Calculated properties

Q: What does r2SCAN with a full core hole give for an O atom (neighbours Ga at 1.84 Å (which has 4 O), Zn at 2.02 Å (4 O), In at 2.03 Å (4 O); 3.01 Å from the defect) at an O vacancy (charge 0; the missing O was bonded to 1 In and 2 Zn; nearest metals Zn at 1.7 Å, Zn at 1.7 Å, In at 2.5 Å, Ga at 3.6 Å and Zn at 3.6 Å) in a-InGaZnO4 cooled at a rate of 270 × 10¹² K/s (1 eV broadening, energy scale calibrated to ZnO's measured peak) (remark: such values missed their lab check; a learned potential made the glass)?
A: The location of the 5th of 5 maxima in the O K-edge absorption cross-section is 545.7 eV.